{"formula": "Zr3N2", "sg": "R3m, rhombohedral", "case": "(11-20)-oriented surface, 9.6 Å thick", "xc": "HSE06 hybrid DFT", "work function φ [eV]": 3.22}
{"formula": "TaNiTe2", "sg": "Pmna, orthorhombic", "case": "2D form, 2-layer stack", "xc": "vdW-DF3-opt1", "work function φ [eV]": 4.45}
{"formula": "hafnium nitride (HfN)", "sg": "P63/mmc, hexagonal", "case": "(10-10)-oriented surface, 8.1 Å thick", "xc": "HSE06 hybrid DFT", "work function φ [eV]": 3.87, "lab value": "HfN (Fm-3m): work function 3.7 eV"}
{"formula": "Ir2PdGa3", "sg": "P4/mmm, tetragonal", "case": "(1 1 0)-oriented surface, 8.2 Å thick", "xc": "HISS", "work function φ [eV]": 4.99}
{"formula": "LaIrAl2", "sg": "R3m", "case": "(11-20) surface, 10.9 Å film", "xc": "DFT (PBEsol)", "work function φ [eV]": 3.87}
{"formula": "WIrCo2", "sg": "Cmcm, orthorhombic", "case": "(1 1 0)-oriented surface, 9.1 Å thick", "xc": "DFT (PBEsol)", "work function φ [eV]": 5.11}
{"formula": "TiCoGe", "sg": "Pnma", "case": "(100) surface, 9.2 Å film", "xc": "r2SCAN meta-GGA", "work function φ [eV]": 2.87}
{"formula": "PtIn5", "sg": "I4/mcm, tetragonal", "case": "(1 0 0)-oriented surface, 10.5 Å thick", "xc": "HISS", "work function φ [eV]": 4.11}
{"formula": "Cs2TaF2Br4", "sg": "C2/m, monoclinic", "case": "(1 1 0)-oriented surface, 12.2 Å thick", "xc": "r2SCAN meta-GGA", "work function φ [eV]": 3.46}
{"formula": "Ga2SbS4", "sg": "I4/m, tetragonal", "case": "(1 0 0)-oriented surface, 3.6 Å thick", "xc": "AM05", "work function φ [eV]": 5.69}
{"formula": "Ca2PtP", "case": "thin film exposing the (010) face, slab thickness of about 9 Å, indexed in the ordered cell, Ca atoms nearest the surface replaced with Sr", "xc": "optB88-vdW", "work function φ [eV]": 2.85}
{"formula": "HfNbTi2C4", "sg": "Cm, monoclinic", "case": "(0 1 0)-oriented surface, 7.8 Å thick", "xc": "DFT (PBEsol)", "work function φ [eV]": 3.86}
{"formula": "Nb3AsP2", "sg": "Fdd2", "case": "(100) surface, 7.1 Å film", "xc": "DFT-LDA", "work function φ [eV]": 4.11}
{"formula": "BaMg2Au", "sg": "R3m, rhombohedral", "case": "(11-20)-oriented surface, 4.8 Å thick", "xc": "r2SCAN meta-GGA", "work function φ [eV]": 2.55}
{"formula": "CuNb2O6", "case": "(100) film, about 11 Å thick (on the ordered crystal's own axes), with Se for the outermost O", "xc": "HISS", "remark": "doubtful: this k-mesh is coarse for a metal", "work function φ [eV]": 5.48}
{"formula": "Fe2Pt", "sg": "I41/amd", "case": "(001) surface, 22.6 Å film", "xc": "r2SCAN meta-GGA", "work function φ [eV]": 4.61}